BaZrO3 (perovskite), monodomain epitaxial (111) film, misfit strain -2%, P-1 symmetry, a ≤ b ≤ c in pseudocubic notation, at 0 K and constant strain | r2SCAN+rVV10 with PBEsol's Born charges and ε∞ (remark: not checked against measurements; its symmetry isn't settled) | minimum eigenvalue of the total (electronic + ionic) dielectric tensor: 36.8 | median eigenvalue of the static permittivity tensor ε_s: 38.7 | largest principal static dielectric constant: 45.0
hydroxylated m-ZrO2(-111) at a bridging OH coverage of 4.5 nm⁻², Hf atom (bonded to 4 Cl, and to 2 O of the surface) of intact adsorbed HfCl4, areal coverage of 0.75 per square nanometer | HSE06 ΔSCF on r2SCAN+rVV10 geometries (remark: not checked against measurements; a bond of the surface opens; less sure for a transition metal in a compound) | Hf 4f7/2 CLS relative to Hf coordinated to 4 Cl in an isolated HfCl4 molecule: -2.51 eV
adsorbate-free Si(001)-(2×1) with one Sn atom immediately below the reaction site, reaction AsH3(g) → AsH2* + H* (dissociative adsorption) at the two atoms of one dimer (bare Si and bare Si), lateral cell area of 2.36 nm² | r2SCAN+rVV10 (remark: not checked against measurements) | energy of reaction, from isolated reactants to product: -2.49 eV
amorphous In-Ga-Zn oxide (In:Ga:Zn = 2:1:1), O atom (bonded to 1 In, 1 Ga and 1 Zn; 3.90 Å from the defect) at interstitial H (charge +1; as a hydroxyl; nearest metals In at 2.6 Å, In at 2.8 Å, Ga at 2.8 Å, In at 2.9 Å and Ga at 3.1 Å) | r2SCAN (remark: such values missed their lab check; a learned potential made the glass) | ¹⁷O quadrupole coupling C_Q (eQV_zz/h): 5.21 MHz | quadrupolar asymmetry parameter η_Q: 0.16
second transition state in the aqueous cleavage of the Si-C bond of Si(OSiH3)3-CH3 (a cluster model of a low-k organosilicate) by water (helped by ethylenediamine), 3 further explicit waters, etchant at 1 mol/L, associative path; at this point: Si-C breaks and H transfer | B3LYP-D4/C-PCM | interatomic distance r(Si-C) for the bond to the departing group: 2.552 Å | imag. freq. (abs. value): 828 1/cm
B3 aluminum arsenide, Sb-for-As substitution, charge state 0, 1×10²⁰ defects per cm³ | r2SCAN + T-matrix and Boltzmann transport (remark: this method missed its lab check) | κ_L at 200 K: 72.3 W/mK | κ_L at 400 K: 39.8 W/mK | κ_L at 600 K: 27.5 W/mK
Si(111) surface with each topmost Si atom bonded to one H atom, etch step (*Si)3Si• + CH3Cl(g) → (*Si)3SiCl + CH3(g) (the dangling bond taking Cl from CH3Cl), 1.15 nm² slab model | HSE06-D3(BJ)//r2SCAN+rVV10 (remark: its k-points omit Γ, so the gap may be too wide) | lowest unoccupied orbital energy ε_LUMO of the slab relative to E_vac (post-step, any volatile product removed): -3.65 eV
TiN(100) (clean surface), reaction HfCp2Me2 → Hf(C5H5)Me2* + C5H5* (HfCp2Me2 = bis(cyclopentadienyl)dimethylhafnium), A = 1.16 nm², P = 10 Pa | transition-state theory on optB88-vdW//r2SCAN+rVV10 (remark: r2SCAN+rVV10 missed its lab check on sticking probabilities) | Arrhenius activation energy at 250 °C, relative to the adsorbed state: 1.24 eV | log10 of the forward rate constant from the adsorbed state (s⁻¹) at 250 °C: 0.3 | log k_b (base 10, backward reaction, s⁻¹) at 250 °C: -0.2 | log10 of the one-way (forward) rate per site in s⁻¹ at 250 °C, with no reverse reaction: -5.2